DFT results

Within GFN1-xTB (tight binding), SnGe (space group C2/m) (-3.6% biaxial strain in the (010) plane) is found to have an elastic strain energy of 60.36 meV per atom and a mean biaxial stress (tension positive) of -14.89 GPa.